MACE-MPA-0 (machine-learned potential) predicts that tetragonal Ti₂MoAl (No. 123) has an isotropic shear modulus μ (Hill approximation) of 69.51 GPa, a VRH Young's modulus of 178.5 GPa, an elastic stiffness c11 of 233.1 GPa, an elastic stiffness c12 of 107.8 GPa, an elastic stiffness c13 of 88.05 GPa and an elastic stiffness c33 of 208.8 GPa. r2SCAN+D3(BJ)+SOC gives a neutral As vacancy in Sc3As2Te (P63/mmc) (48-atom cell) a density of states N(E) averaged over approximately EF ± 0.4 eV of 0.367 states/eV per atom. r²SCAN predicts that v_V× (site 1 of 2) in monoclinic TaNb₅V₂C₄ (No. 6) (supercell of 24 atoms) has a density of states N(E) averaged over approximately EF ± 0.4 eV of 0.502 states/eV per atom. GGA-PBEsol gives Nb2Co3Cu (Ama2) a density of states N(E) averaged over approximately EF ± 0.4 eV of 1.408 states/eV per atom, a spin polarization near EF of -1.88 %, an isotropic shear modulus μ (Hill approximation) of 96.17 GPa, a VRH Young's modulus of 253.7 GPa, a largest single-site spin moment (m_max) of 0.291 Bohr magnetons and a polycrystalline Poisson's ratio ν (Hill average) of 0.319. MS-PBEl gives the (010) surface of Sr2ZnNAs (P21/m) (8.0 Å film) a computed smallest direct gap of 1.143 eV. GGA-PBEsol predicts that the (112̄0) surface plane of trigonal RbNaTeBr₆ (No. 149) (slab thickness = 3.7 Å) has a work function of 5.95 eV. HSE predicts that tetragonal Mg₃Y₂Sc (No. 123) (remark: doubtful: it includes the strain energy of another functional's geometry) has a ΔHf of -0.11 eV/atom. r2SCAN+SOC predicts that Sc_Ta in hexagonal Ta₂RhAl₃ (No. 194) (1 out of 12) has a density of states N(E) averaged over approximately EF ± 0.4 eV of 0.567 states/eV per atom. r²SCAN gives V_Zr× (13-fold site) in rhombohedral Zr₄Co₇Ge₃Si₃ (No. 160) (34-atom host supercell, chemical potentials taken from the elemental phases) an energy of formation of 3.96 eV. r²SCAN predicts that the (100) surface plane of tetragonal MoRu₄Al₃ (No. 139) (slab thickness = 10.6 Å) has a density of states N(E) averaged over approximately EF ± 0.2 eV of 0.605 states/eV per atom. PET-OMat-S (machine-learned potential) predicts that tetragonal CoPtPdNi (No. 119) has an isotropic shear modulus μ (Hill approximation) of 86.56 GPa, a VRH Young's modulus of 222.7 GPa, an elastic stiffness c11 of 253.9 GPa, an elastic stiffness c12 of 131.6 GPa, an elastic stiffness c13 of 137.7 GPa and an elastic stiffness c33 of 239.3 GPa. HSE06+D3 gives triclinic ZnAs₂F₁₂ (No. 2) a computed smallest direct gap of 6.906 eV.